DFT results

r2SCAN molecular dynamics run on tungsten diselenide, Se primary knock-on atom (PKA), 2H stacking, CN = 3 (W), 150-atom cell, 0 K, cell parameters from r2SCAN+rVV10, launched in the [-0.18 -0.82 1 0.12] direction, 50° off the nearest bond, miss distance 0.8 Å from the W atom 4.1 Å in front, one MD trajectory, 51.4 eV PKA finished: number of selenium vacancies remaining = 1, number of tungsten vacancies remaining = 0.00, total number of atoms left in interstitial, off-lattice or antisite positions = 1, like-atom replacement count = 1, final PKA distance d_final from its starting site = 3.2 Å